Simulation summary

RbAuC2 [P4/mmm], -4.5% uniaxial strain along [001] by vdW-DF-cx -> theoretical VBM–CBM gap 1.58 eV